Compound, Symmetry, Method, Calculated band gap [eV]
ordered CdS0.5Se0.5, "P-6m2, No. 187", hybrid DFT (HSE06), 0.72